DFT results

We ran DFT-HSE06 on a substitutionally disordered alloy of LaIn0.875Y0.125O3 (space group Pnma, No. 62) and found that its calculated band gap is 4.58 eV.
We ran r2SCAN+rVV10 with HSE06 band edges on Cl_O in C19H20O (space group Cmc21, No. 36) (μi fixed by the host's decomposition phases) and found that its formation energy with Fermi level in mid gap is 1.41 eV.